Computed values

O vacancy with added N near the interface of monoclinic HfO2(001) on amorphous SiO2, within monoclinic HfO₂, 0.2 Å away from interface no. 1 by DFT (r2SCAN) (remark: one site in one model; a lower electronic state wasn't relaxed; includes a wider rearrangement of the stack; the same calculation in HSE06 missed its lab check) => defect level (+3/+2) measured from the valence band edge of monoclinic HfO₂ 0.57 eV